DFT results

r2SCAN+rVV10 run on amorphous SiO2 surface bearing 4.1 OH groups per nm², reaction Mo(MeCp)(CO)2(NO) → Mo(MeCp)(CO)(NO)* + CO (Mo(MeCp)(CO)2(NO) = dicarbonyl(methylcyclopentadienyl)(nitrosyl)molybdenum) at a full inhibitor layer of bis(dimethylamino)dimethylsilane (bound by SiMe2(NMe2)2 + H* → SiC4H12N* + C2H7N; 2.1 per nm²), less one molecule per cell,, 1.45 nm² surface unit cell (remark: one patch of a glass that a learned potential made; the reference layer relaxed to a lower form; the slab has a lower form) finished: q_Bader of the reacting O atom at the transition state = -1.67 e, q_Bader of the reacting Mo atom at the transition state = 1.48 e, q_Bader of the reacting C atom at the transition state = 1.11 e
r2SCAN+rVV10 run on amorphous Al2O3 surface bearing 7.2 OH groups per nm², reaction O-H* + MoO2Cl2 → O-MoO2Cl* + HCl at a full inhibitor layer of (dimethylamino)dimethyl(octyl)silane (bound by SiMe2(nOct)(NMe2) + H* → SiC10H23* + C2H7N; 2.7 per nm²), less one molecule per cell,, 1.11 nm² surface unit cell (remark: one patch of a glass that a learned potential made; the slab has a lower form) finished: q_Bader of the reacting O atom at the transition state = -1.40 e, q_Bader of the reacting H atom at the transition state = 0.61 e, q_Bader of the reacting Mo atom at the transition state = 2.60 e, q_Bader of the reacting Cl atom at the transition state = -0.69 e